Computed values

With r2SCAN+rVV10, we obtain for C6H10F6N2Si in P2/c (at 8 GPa) a calculated minimum direct band gap of 4.132 eV.
With hybrid DFT (HSE06), we obtain for n = 2 Ruddlesden–Popper Ti2Sr3O7 (+0.75% equibiaxial strain in (100)) a calculated minimum direct band gap of 3.727 eV, an elastic strain energy of 1.200 meV/atom and a mean in-plane stress (negative in compression) of 2.320 GPa.
Calculations on HfSn4S8Se2 in C2/m (+3% biaxial strain in the (001) plane, other dimensions held) with rev-vdW-DF2 yield a calculated minimum direct band gap of 0.636 eV.
With DFT-PBEsol, we obtain for AgAuCl6 in P312 (remark: doubtful: the gap is so narrow that the bands may be crossed or inverted) a calculated minimum direct band gap of 0.176 eV.
With hybrid DFT (HSE06), we obtain for BiCdP in C2 (remark: doubtful) a calculated minimum direct band gap of 0.765 eV.
Calculations on Sn3GeO8 in Pmmm (+0.5% equibiaxial strain in (010)) with DFT (LDA) yield a calculated minimum direct band gap of 0.470 eV.
Calculations on PbMgS2 in Pmc21 with hybrid DFT (HSE06) yield a calculated minimum direct band gap of 3.098 eV.
Calculations on monoclinic Y2O3 ((010) biaxial strain, ε∥ = +4.5%, ε⊥ = 0) with GW (G0W0@HSE06) yield a calculated minimum direct band gap of 5.888 eV. Experiment gives unstrained Y2O3 (Ia-3) a band gap of 5.6 eV (approximate).
Calculations on C10H8N2 in P21/c with HSE06+D3 yield a calculated minimum direct band gap of 4.223 eV.
Calculations on Hf2AgN3 in P-3m1 (using the NaHf2N3 cell parameters) with hybrid DFT (HSE06) yield a calculated minimum direct band gap of 3.201 eV.
Calculations on Y4Ga3BN8 in P3m1 with hybrid DFT (HSE06) yield a calculated minimum direct band gap of 1.512 eV.
With hybrid DFT (HSE06), we obtain for In5CuS4Se4 in P-42m a calculated minimum direct band gap of 1.409 eV.